Computed values

Formula  Case  Functional  Shortest Al-Ni distance from the solute [Å]  Shortest Al-Si distance from the solute [Å]  net Bader charge of the Al solute [e]  Voronoi cell volume of the Al solute [Å3]
aluminum substituting for nickel at the Σ5 (210)[001] symmetric tilt grain boundary in fluorite NiSi2  most stable solute configuration, Γ = 1/1.30 atoms/nm²  r2SCAN  2.33  2.40  2.11  14.5